{"compound": "ZrBr (zirconium monobromide)", "space_group": "#166", "system": "(0001) in-plane biaxial strain of +2.4%, no out-of-plane cell relaxation", "method": "r²SCAN+rVV10", "remark": "doubtful", "near-Fermi-level density of states (DOS, window half-width ≈ 0.2 eV) [states/eV per atom]": 0.150}